Simulation summary

When a (101)-oriented surface of Al2Co3Nb (P4/mmm, #123) (thickness t = 10.6 Å) is calculated with r²SCAN+rVV10, the surface energy is 3.21 J/m².